DFT results

Formula  Method  Remark  Result
Ir(111) on HfGeO4(112) (scheelite structure)  r2SCAN+rVV10  -  spacing 1.74 Å
amorphous Al2O3 covered by crystalline AlRu, interfacial oxygen 4.5 nm⁻²  r2SCAN with HSE06 band edges  a learned potential made the glass; doubtful  hole barrier 4.083 eV
I-42d AgAlTe2(110) grown on P21/c As2Se3(010)  r2SCAN+rVV10  -  work of separation 0.28 J/m²; shortest distance across 2.46 Å; interface dipole 0.55 eV
NiAl(110)/LaScO3(001) (orthorhombic perovskite type) interface  r2SCAN+rVV10  this method failed a lab check: a work of adhesion's change between two substrates  work of separation 1.57 J/m²; work of adhesion (at most twice the metal's surface energy) 1.57 J/m²; contact angle 102 degrees